r²SCAN run on regular Hf-O bond near the interface of HfO2/nitrided SiO2 on Si(001), 1.1 Å into the amorphous SiO2 from interface 2, the first interface of SiO2 with HfO2, total charge 0, reaction: Hf-O + HF → Hf-F + H-O (remark: one path at one site in one model; may include a change elsewhere in the stack; no saddle lies above both ends; not checked against measurements) finished: energy of the transition state relative to the neutral site alone and HF in the gas = 1.31 eV